DFT results

r²SCAN run on CsRbPbBrI3 (space group Imm2) (remark: doubtful: the cell and its end members may not have kept one structure) finished: energy of mixing ΔE_mix (reference states: Cs2PbBrI3 and Rb2PbBrI3, both in space group Immm) = 0.484 meV/atom